DFT results

crystal, symmetry, system, theory, result
intermetallic Pt2CuAl6, No. 164, under 6 GPa pressure, TPSS, calculated band-gap energy 0.0 eV
AlInNSb, No. 8, -, PBEsol, lattice parameter a 17.05 Å; b-axis lattice constant 3.222 Å; c 5.791 Å; density ρ 5.895 g cm⁻³; mean nearest-neighbour (NN) spacing 2.174 Å; β angle of the conventional unit cell 100.4 °
lead zirconium tin oxide Pb2ZrSnO6, No. 25, -, PBE, conduction-band effective mass 0.46 m_e
intermetallic Fe5Co2Pd2Ni, No. 38, -, PBEsol, DOS near EF (about ±0.2 eV) 0.844 states/eV per atom; spin polarization P close to the Fermi level -63.30 %; maximum site-projected spin moment 2.781 μB